According to DFT-HSE06, Mg2 S1 Se2 Zn1 (Imm2) has a V/N of 24 A^3/atom.
At the HSE12 level, Ac1 Cl1 S1 (F-43m) (-0.5% equibiaxial strain in (111)) shows a calculated direct band gap of 5.163 eV, an energy difference ΔE with respect to the unstrained lattice of 0.359 meV atom⁻¹ and an average in-plane normal stress (+ tensile, − compressive) of -0.387 GPa.
According to DFT-PBEsol, Nb1 P2 Pd2 (P-3m1) has an E_f of -0.6 eV per atom.
According to DFT (LDA), B2 Pd1 Pt3 (Pm) has an electronic density of states near the Fermi level (within about 0.4 eV) of 0.276 states/eV per atom.
According to DFT-HSE06, Br6 Ga1 Rb2 Y1 (R-3) has an E_f of -1.8 eV per atom.
According to r2SCAN+SOC, Mo5 Ta3 (Im-3m) (remark: doubtful: it includes the strain energy of another functional's geometry) has an E_f of -0.2 eV per atom.
According to DFT-r2SCAN, F6 Pt1 Tl2 (Fm-3m) has a calculated direct band gap of 2.621 eV.
According to DFT-PBEsol, In1 Ir1 Li1 Ta1 (F-43m) has an electron effective mass of 0.42 m0.
According to GW (G0W0 from HSE06), Cd4SSe3 (Pm) has a calculated energy band gap of 1.8 eV.
According to DFT-PBEsol, C54 titanium digermanide (Fddd) (+1% equibiaxial strain in (001)) has an electronic density of states near the Fermi level (within about 0.2 eV) of 0.357 states/eV per atom, an energy difference ΔE with respect to the unstrained lattice of 2.179 meV atom⁻¹ and an average in-plane normal stress (+ tensile, − compressive) of 2.307 GPa.
At the DFT-r2SCAN level, Ca1 Cl6 Rh1 (R-3m) shows an electronic density of states near the Fermi level (within about 0.2 eV) of 1.550 states/eV per atom, an elastic stiffness coefficient c11 of 7.27 GPa, an elastic stiffness coefficient c12 of 3.52 GPa, an elastic stiffness coefficient c13 of 7.06 GPa, an elastic stiffness coefficient c33 of 56.14 GPa and an elastic stiffness coefficient c44 of 5.00 GPa.
At the BLYP level, TiIn (P21/m) shows an electronic density of states near the Fermi level (within about 0.2 eV) of 1.127 states/eV per atom.